Simulation summary

Formula; Space group; System; Functional; Remark; Magnetization M [μ_B/atom]
SmAuO3; Pm-3m; on the lattice of SmCuO3; DFT-PBEsol; -; 1.10
manganese ditelluride; R3̄m; (0001) biaxial strain, ε = -0.8%; rev-vdW-DF2; -; 0.91
V₃Se₄Te₂; P3m1; opposite spins on successive (112̄0) layers; rev-vdW-DF2; -; 0.00
CoRuAl; I4mm; -; DFT (LDA); -; 0.63
thulium oxysulfide; P3̄m1; -; PBEsol+SOC; -; 0.72
HfFe4Al8; I4/mmm; -; DFT (LDA); -; 0.32
Ba₂CoCuN; P4/mmm; with the lattice vectors of Ba₂CoAuN; DFT (r2SCAN); doubtful; 0.03
FeCo₂PtN; P4/mmm; -; HSE12s; -; 1.52
PtCuF₄; Immm; uniaxial strain ∥ [100]: +3%; r2SCAN-L; -; 0.11
U₂PtC₂; I4/mmm; -; DFT (LDA); -; 0.42
Fe₄MnPdPt₄Ni₂; P4mm; -; DFT-PBEsol; -; 1.46
Ag3CuRu2; Amm2; -; DFT-PBEsol; -; 0.11
WV₃S₂Se₆; P3m1; -; r2SCAN+SOC; -; 0.24
RuFe₂ZnC; P4/mmm; under an applied pressure of 15 GPa; DFT (r2SCAN); -; 0.84
Mn3Co3Pt2Ni2; P4mm; -; DFT-PBEsol; -; 1.78
FePd2Ni; P2/m; -; DFT (LDA); -; 1.07